Calculated properties

AgInSiS4 in I-4 (at 300 K) was studied in r2SCAN meta-GGA, where its lattice thermal conductivity (kL) equals 1.9 W m-1 K-1, its lattice thermal conductivity without isotope scattering equals 1.9 W m-1 K-1, its lattice thermal conductivity κL for 100 nm grains equals 1.1 W m-1 K-1, its lattice thermal diffusivity equals 1.2 mm²/s, its CV/V equals 1.50 MJ/(m³ K) and its anharmonic phonon line width in % of frequency (heat-capacity-weighted average) equals 2.8. Within r2SCAN meta-GGA, Zr2RuPdBi2 in I-42d (at 300 K) is found to have a κ_lat (a axis) of 8.3 W m-1 K-1, a lattice thermal conductivity κl in the b direction of 8.3 W m-1 K-1 and a lattice thermal conductivity along the c axis of 8.3 W m-1 K-1. Within r2SCAN+U, CaNiPd3O8 in R-3m (at 300 K) is found to have a lattice thermal conductivity (kL) of 19 W m-1 K-1, a lattice thermal conductivity without isotope scattering of 20 W m-1 K-1, a lattice thermal conductivity κL for 100 nm grains of 10 W m-1 K-1, a lattice thermal diffusivity of 8.5 mm²/s, a CV/V of 2.28 MJ/(m³ K) and an anharmonic phonon line width in % of frequency (heat-capacity-weighted average) of 0.95. SrMn3(P2O7)2 in P2_1/c (at 600 K) was studied in r2SCAN+U, where its κ_lat (a axis) equals 1.6 W m-1 K-1, its lattice thermal conductivity κl in the b direction equals 1.4 W m-1 K-1 and its lattice thermal conductivity along the c axis equals 1.6 W m-1 K-1. InS in C2/m (at 300 K) was studied in r2SCAN+rVV10, where its lattice thermal conductivity (kL) equals 5.6 W m-1 K-1, its lattice thermal conductivity without isotope scattering equals 5.7 W m-1 K-1, its lattice thermal conductivity κL for 100 nm grains equals 3.5 W m-1 K-1, its lattice thermal diffusivity equals 3.4 mm²/s, its CV/V equals 1.64 MJ/(m³ K) and its anharmonic phonon line width in % of frequency (heat-capacity-weighted average) equals 2.0. LiCuVO4 in Imma (at 300 K) was studied in r2SCAN meta-GGA, where its κ_lat (a axis) equals 6.7 W m-1 K-1, its lattice thermal conductivity κl in the b direction equals 4.8 W m-1 K-1 and its lattice thermal conductivity along the c axis equals 1.9 W m-1 K-1. Within r2SCAN+rVV10, MgGa2Te4 in P-42m (at 600 K) is found to have a lattice thermal conductivity (kL) of 2.6 W m-1 K-1, a lattice thermal conductivity without isotope scattering of 2.7 W m-1 K-1, a lattice thermal conductivity κL for 100 nm grains of 1.9 W m-1 K-1, a lattice thermal diffusivity of 2.0 mm²/s, a CV/V of 1.29 MJ/(m³ K) and an anharmonic phonon line width in % of frequency (heat-capacity-weighted average) of 2.0. NaSnN in P6_3mc (at 600 K) was studied in r2SCAN+rVV10, where its lattice thermal conductivity (kL) equals 6.9 W m-1 K-1, its lattice thermal conductivity without isotope scattering equals 7.2 W m-1 K-1, its lattice thermal conductivity κL for 100 nm grains equals 5.4 W m-1 K-1, its lattice thermal diffusivity equals 3.0 mm²/s, its CV/V equals 2.31 MJ/(m³ K) and its anharmonic phonon line width in % of frequency (heat-capacity-weighted average) equals 3.0.